Computed values

- CsGa2KS4 [I422]: optB88-vdW (remark: doubtful: it includes the strain energy of another functional's geometry) heat of formation -1.14 eV per atom
- Al2GaIn2P5 [I-4m2]: PET-OMAD-S (machine-learned potential) heat of formation -0.37 eV per atom
- Hf4N3 [I4/mmm]: GGA-PBEsol heat of formation -1.62 eV per atom
- ZrPt2SSe5 [P3m1]: r²SCAN+rVV10 (remark: doubtful: it includes the strain energy of another functional's geometry) heat of formation -0.82 eV per atom